First-principles data

We ran DD-RSH-CAM on antifluorite Mg₂Si and found that its calculated band gap by DD-RSH-CAM is 0.54 eV. Measurements on Mg2Si (Fm-3m) find a band gap of 0.77 eV (antifluorite, 0 K, indirect).